Simulation summary

Q: What does r2SCAN+rVV10 give for RaCs2Br4 (space group I-42d)?
A: The electric field gradient Vzz at Cs is -2.72 ×10²¹ V/m², the asymmetry parameter η of the Cs EFG tensor is 0.88, the Cs NQCC (absolute value) is 0.226 MHz, the highest Cs NQR frequency is 0.044 MHz, the electric field gradient Vzz at Ra is 9.86 ×10²¹ V/m² and the asymmetry parameter η of the Ra EFG tensor is 0.00.

Task: estimate the r2SCAN result for GaIn3Mg2 (space group Pmm2).
Answer: electric field gradient Vzz at Ga -4.83 ×10²¹ V/m², asymmetry parameter η of the Ga EFG tensor 0.24, Ga NQCC (absolute value) 20.0 MHz and highest Ga NQR frequency 10.1 MHz

Q: What does r2SCAN+U give for TiCaRbF6 (space group Imma)?
A: The electric field gradient Vzz at Rb is -2.96 ×10²¹ V/m², the asymmetry parameter η of the Rb EFG tensor is 0.05, the Rb NQCC (absolute value) is 9.56 MHz, the highest Rb NQR frequency is 4.78 MHz, the electric field gradient Vzz at Ca is -4.86 ×10²¹ V/m² and the asymmetry parameter η of the Ca EFG tensor is 0.75.

Q: What does r2SCAN give for In2Pt2Sc (space group Pmmn)?
A: The electric field gradient Vzz at Sc is -2.02 ×10²¹ V/m², the asymmetry parameter η of the Sc EFG tensor is 0.72, the Sc NQCC (absolute value) is 10.7 MHz and the highest Sc NQR frequency is 2.17 MHz.

Task: estimate the r2SCAN result for SrPt3In2 (space group P6/mmm).
Answer: electric field gradient Vzz at Sr 1.12 ×10²¹ V/m², asymmetry parameter η of the Sr EFG tensor 0.00, Sr NQCC (absolute value) 8.28 MHz, highest Sr NQR frequency 1.38 MHz, electric field gradient Vzz at In -13.8 ×10²¹ V/m² and asymmetry parameter η of the In EFG tensor 0.00

Q: What does r2SCAN+rVV10 give for C2H12Cl2N8O10Sr (space group P-1)?
A: The electric field gradient Vzz at Sr is 3.82 ×10²¹ V/m², the asymmetry parameter η of the Sr EFG tensor is 0.69, the Sr NQCC (absolute value) is 28.2 MHz and the highest Sr NQR frequency is 4.51 MHz.

Q: What does r2SCAN give for lithium hexafluoroniobate (LiNbF6) (space group R-3)?
A: The electric field gradient Vzz at Li is 0.00 ×10²¹ V/m², the electric field gradient Vzz at Nb is -0.32 ×10²¹ V/m², the asymmetry parameter η of the Nb EFG tensor is 0.00, the Nb NQCC (absolute value) is 2.48 MHz, the highest Nb NQR frequency is 0.414 MHz and the electric field gradient Vzz at F is 4.47 ×10²¹ V/m².

Task: estimate the r2SCAN result for Y3Si2 (space group P4/mbm).
Answer: electric field gradient Vzz at Si 2.92 ×10²¹ V/m² and asymmetry parameter η of the Si EFG tensor 0.34

Q: What does r2SCAN give for FeCo5Pt12 (space group Cmmm)?
A: The electric field gradient Vzz at Fe is -1.11 ×10²¹ V/m² and the asymmetry parameter η of the Fe EFG tensor is 0.06.

Q: What does r2SCAN give for Cs2Na(CO3)2 (space group R-3m)?
A: The electric field gradient Vzz at Cs is 8.64 ×10²¹ V/m², the asymmetry parameter η of the Cs EFG tensor is 0.00, the Cs NQCC (absolute value) is 0.716 MHz, the highest Cs NQR frequency is 0.153 MHz, the electric field gradient Vzz at Na is 0.89 ×10²¹ V/m² and the asymmetry parameter η of the Na EFG tensor is 0.00.

Q: What does r2SCAN give for Ru3Y2Ge (space group R-3m)?
A: The electric field gradient Vzz at Ge is -6.20 ×10²¹ V/m², the asymmetry parameter η of the Ge EFG tensor is 0.00, the Ge NQCC (absolute value) is 29.4 MHz and the highest Ge NQR frequency is 4.90 MHz.

Q: What does r2SCAN give for Y2Si3O3N4 melilite?
A: The electric field gradient Vzz at Y is 8.38 ×10²¹ V/m², the asymmetry parameter η of the Y EFG tensor is 0.76, the electric field gradient Vzz at N is -1.45 ×10²¹ V/m², the asymmetry parameter η of the N EFG tensor is 0.62, the N NQCC (absolute value) is 0.718 MHz and the highest N NQR frequency is 0.649 MHz.

Task: estimate the r2SCAN+rVV10 result for InSmBa2S5 (space group Cmc2_1).
Answer: electric field gradient Vzz at In 11.7 ×10²¹ V/m², asymmetry parameter η of the In EFG tensor 0.74, In NQCC (absolute value) 218 MHz and highest In NQR frequency 34.7 MHz

Q: What does r2SCAN+rVV10 give for AgCeKSe3 (space group P2_1/m)?
A: The electric field gradient Vzz at K is 0.29 ×10²¹ V/m², the asymmetry parameter η of the K EFG tensor is 0.86, the K NQCC (absolute value) is 0.426 MHz, the highest K NQR frequency is 0.238 MHz, the electric field gradient Vzz at Ag is -1.55 ×10²¹ V/m² and the asymmetry parameter η of the Ag EFG tensor is 0.85.

Q: What does r2SCAN+rVV10 give for CdCsAsSe3 (space group P2_1/c)?
A: The electric field gradient Vzz at Cs is -3.33 ×10²¹ V/m², the asymmetry parameter η of the Cs EFG tensor is 0.81, the Cs NQCC (absolute value) is 0.276 MHz, the highest Cs NQR frequency is 0.055 MHz, the electric field gradient Vzz at Cd is 6.08 ×10²¹ V/m² and the asymmetry parameter η of the Cd EFG tensor is 0.91.

Task: estimate the r2SCAN+rVV10 result for RbScP2S7 (space group C2).
Answer: electric field gradient Vzz at Rb 3.10 ×10²¹ V/m², asymmetry parameter η of the Rb EFG tensor 0.58, Rb NQCC (absolute value) 10.0 MHz, highest Rb NQR frequency 5.28 MHz, electric field gradient Vzz at Sc -1.01 ×10²¹ V/m² and asymmetry parameter η of the Sc EFG tensor 0.39

Q: What does r2SCAN+U give for RuCoBiO6 (space group P312)?
A: The electric field gradient Vzz at O is -7.74 ×10²¹ V/m², the asymmetry parameter η of the O EFG tensor is 0.54, the O NQCC (absolute value) is 4.79 MHz and the highest O NQR frequency is 1.37 MHz.

Task: estimate the r2SCAN result for Co2Fe (space group P4/mmm).
Answer: electric field gradient Vzz at Fe 0.35 ×10²¹ V/m² and asymmetry parameter η of the Fe EFG tensor 0.00

Task: estimate the r2SCAN result for Ca3Si2As4 (space group C2/c).
Answer: electric field gradient Vzz at Si -3.01 ×10²¹ V/m² and asymmetry parameter η of the Si EFG tensor 0.51

Q: What does r2SCAN give for GaIn3O6 (space group Cmc2_1)?
A: The electric field gradient Vzz at Ga is -6.50 ×10²¹ V/m², the asymmetry parameter η of the Ga EFG tensor is 0.33, the Ga NQCC (absolute value) is 26.9 MHz and the highest Ga NQR frequency is 13.7 MHz.

Task: estimate the r2SCAN+rVV10 result for PbRb2I2Br2 (space group I4/mmm).
Answer: electric field gradient Vzz at I 15.9 ×10²¹ V/m², asymmetry parameter η of the I EFG tensor 0.00, I NQCC (absolute value) 264 MHz, highest I NQR frequency 79.2 MHz, electric field gradient Vzz at Br 17.5 ×10²¹ V/m² and asymmetry parameter η of the Br EFG tensor 0.33

Q: What does r2SCAN give for CuMg3Y3Ge2 (space group P-62m)?
A: The electric field gradient Vzz at Cu is 1.02 ×10²¹ V/m², the asymmetry parameter η of the Cu EFG tensor is 0.00, the Cu NQCC (absolute value) is 5.44 MHz, the highest Cu NQR frequency is 2.72 MHz, the electric field gradient Vzz at Ge is -5.10 ×10²¹ V/m² and the asymmetry parameter η of the Ge EFG tensor is 0.00.

Task: estimate the r2SCAN result for EuVO4 (space group I41/amd).
Answer: electric field gradient Vzz at V -4.26 ×10²¹ V/m², asymmetry parameter η of the V EFG tensor 0.22, V NQCC (absolute value) 5.36 MHz, highest V NQR frequency 1.14 MHz, electric field gradient Vzz at O 2.01 ×10²¹ V/m² and asymmetry parameter η of the O EFG tensor 0.72

Task: estimate the r2SCAN result for AlZrMg14 (space group P-6m2).
Answer: electric field gradient Vzz at Zr 1.47 ×10²¹ V/m², asymmetry parameter η of the Zr EFG tensor 0.00, Zr NQCC (absolute value) 6.27 MHz, highest Zr NQR frequency 1.88 MHz, electric field gradient Vzz at Al -0.49 ×10²¹ V/m² and asymmetry parameter η of the Al EFG tensor 0.00